DFT results

## bare cubic TaN(100), distorted, surface Ta atom (bonded to 5 N and H, and to C of the adsorbate; 0.7 Å below the adsorbate-free surface's top heavy atom; one of 2 alike) beside intact adsorbed AlMe3, coverage 0.65 per nm²
r2SCAN ΔSCF on r2SCAN+rVV10 geometries results
remark: its lab check passed, but had no case like this; the thin slab distorts; the surface is metastable, as it has a lower form; the slab is probably too thin, so it may be 0.4 eV off
Ta 4f7/2 binding energy shift relative to the substrate peak: -0.08 eV
initial-state contribution to the Ta 4f7/2 core-level shift relative to the substrate peak: -0.17 eV
final-state (screening) contribution to the Ta 4f7/2 binding energy shift from the substrate line: 0.09 eV